Formula; Space group; Case; Functional; Remark; Highest optical phonon frequency at Γ [1/cm]
MoCo2; Cmcm; -; HSE06 hybrid DFT; without LO-TO splitting; 296
YOsGe3; I4mm; -; PET-OMat-S (machine-learned potential); without LO-TO splitting; 276
TiZrSnC; P-6m2; -; GGA-PBEsol; without LO-TO splitting; 590
LaWF6; Fm-3m; -; HSE06 hybrid DFT; "doubtful: the result may have an error that comes from the set-up or the analysis; without LO-TO splitting"; 436
CsRbH2Te2; Pm; on the lattice of CsRbH2Se2; GGA-PBEsol; without LO-TO splitting; 1982
Ga4SbPBi2; I-4; -; r2SCAN meta-GGA; without LO-TO splitting; 329
SrCa2O3; P-3m1; -; rigid-ion Morse (force field); without LO-TO splitting; 542
cobalt disilicide (CoSi2); I4/mcm; at 6 GPa; PET-OMAD-S (machine-learned potential); without LO-TO splitting; 449
ordered WSe1.5Te0.5; P3m1; +3% biaxial strain in the (0001) plane; r2SCAN+rVV10; without LO-TO splitting; 292
HfZr4S3Se7; P3m1; -; r2SCAN+D3(BJ); without LO-TO splitting; 325
Sn2Ge3S2Te3; Cm; +1% uniaxial strain along [100]; HSE06 hybrid DFT; without LO-TO splitting; 256
NbRu2Al; Fm-3m; +1.5% uniaxial strain along [111]; r2SCAN meta-GGA; without LO-TO splitting; 309